DFT results

Task: estimate the r2SCAN+rVV10 result for polar o-HfO$_2$ with 12.5% of the cations replaced by Tm and 3.12% of the O sites left vacant as compensation (cell and ions relaxed to zero stress, single Hf$_{28}$Tm$_4$O$_{62}$ SQS cell).
Answer: effective coordination of Tm atoms 6.8, average bond distance of Tm to its bonded neighbors 2.268 angstrom, effective coordination of Hf atoms 6.5, average bond distance of Hf to its bonded neighbors 2.124 angstrom, effective coordination of O atoms 3.4 and average bond distance of O to its bonded neighbors 2.135 angstrom

Task: estimate the r2SCAN+rVV10 result for thulium-doped tetragonal ZrO$_2$ (space group P42/nmc) with Tm on 12.5% of its cation sites and compensating vacancies on 3.12% of its O sites (cell and ions relaxed to zero stress, single Zr$_{28}$Tm$_4$O$_{62}$ SQS cell).
Answer: effective coordination of Tm atoms 7.8, average bond distance of Tm to its bonded neighbors 2.310 angstrom, effective coordination of Zr atoms 6.8, average bond distance of Zr to its bonded neighbors 2.157 angstrom, effective coordination of O atoms 3.5 and average bond distance of O to its bonded neighbors 2.173 angstrom